Zr24Sn7RuO64 (#215) / DFT-r2SCAN / volume per atom 11 Å³/atom
KBaHgS2F (#59) / G0W0 with spin-orbit coupling / calculated band gap 2.6 eV